Calculated properties

r2SCAN+rVV10 gives Ta3SnB in No. 63 a volume of 16.0 A^3/atom.

VASP (PBE, initial state) predicts that the H3C–Si(O)(O)–O–Si–H surface dimer under −1.5% strain has a Si 2p binding energy shift of the right atom of 0.49 eV.

HSE06 predicts that InSbO4 in No. 13 has a theoretical min. direct gap of 2.73 eV.

r2SCAN gives Dy3Ni19B10 in No. 12 (remark: 4f moments left out) a magnetization M of 0.00 μ_B/atom.

PBE gives WPt(110) in No. 123 a WF of 4.67 eV.

a fit to the RPA's screening (on r2SCAN's bands) gives Na9(N3)Cl8 in No. 12 a screening wave vector of 1.26 Å⁻¹.

r2SCAN predicts that Y2Ti5AlSi2(001) in No. 139 has a WF of 2.53 eV.

r2SCAN predicts that Cs2PdF6 in Fm-3m has a magnetization M of 0.00 μ_B/atom.

an estimate of Eu²⁺'s light (r2SCAN+U ΔSCF and a learned potential's force constants) predicts that cubic K2SiF6 has an estimated Stokes shift of divalent europium luminescence of 0.18 eV and an estimated spectral width of the luminescence band of divalent europium at 300 K of 164 meV.

r2SCAN gives the H interstitial in Ta3Ge4Si2 in No. 21 an E_bind (single H interstitial) of -0.96 eV, a volume change on inserting one H atom of 3.7 Å^3 and a ΔM_tot of the cell on adding one H atom of 0.00 μB.

r2SCAN+rVV10 predicts that the (110) surface of chalcopyrite ZnSiP2 in I-42d has a semilocal IP of 5.63 eV and an electron affinity (semilocal DFT) of 4.18 eV.

HSE06 gives InTiSBr5 in No. 4 a theoretical VBM–CBM gap of 2.63 eV.

r2SCAN predicts that PbCd(BO3)2 in R-3 has an effective mass of electrons of 0.54 mₑ.

DD-r2SCANH with spin-orbit coupling predicts that Li2WO4 in No. 227 has an offset of the lowest direct gap above the band gap computed with DD-r²SCANH of 0.03 eV.

r2SCAN+rVV10 gives CoFe2AsTe5 in No. 2 a theoretical VBM–CBM gap of 0.00 eV.

r2SCAN+rVV10, against HSE06's band edges gives a substitutional Ca impurity at the Y site in YBiCl6 in No. 148 a donor ionization energy of 4.56 eV, a height of the impurity acceptor level above the valence-band edge of 0.83 eV and a trap depth of the deepest defect level, relative to the nearest band edge of 0.83 eV.

r2SCAN+U with independent particles and HSE06's gap predicts that MoTeO6 in R-3 (gap: HSE06, wavelength: 589, thickness: 500) has a spread in the absorption edge across light polarizations of 0.00 eV, an abs. coeff. (589 nm) of 0.00 per μm, a photovoltaic efficiency limit for an absorber thickness of 500 nm of 1.5 %, an ε_∞ (IPA) of 5.93 and an Abbe no. of 9.9.

r2SCAN predicts that TmNi2B2C in No. 139 has a ΔE_f of -0.58 eV per atom.

r2SCAN+rVV10 gives BeGaPTe in No. 156 a ΔE_f of -0.46 eV per atom.

Our DFT code (PBEsol) predicts that ZrO2: monoclinic ZrO2 with 1 Nb added, and 2 O and 1 Zr removed, in charge state +2, structure 4906ee has an energy relative to the starting structure of -0.13 eV.

r2SCAN predicts that Hf2Cu2In in No. 127 has a ρ_calc of 11.39 g cm⁻³, a decomposition energy ΔE_d (compound minus competing phases) of 12 meV atom⁻¹, an E_coh per atom of 4.85 eV per atom and a N(E_F) of 0.52 per eV per atom.

r2SCAN+rVV10 gives rock-salt YTe in Fm-3m a ρ_calc of 6.22 g cm⁻³, an E_coh per atom of 4.97 eV per atom and a N(E_F) of 0.561 per eV per atom.

vdW-DF-cx gives ZrCl in No. 166 a magnetization M of 0.00 μ_B/atom.

Our DFT code (PBEsol) gives Al2O3: α-Al2O3 with 2 C, 1 O and 1 Si added, and 3 Al removed, in charge state +1, structure 6e1202 an energy relative to the starting structure of 0.25 eV.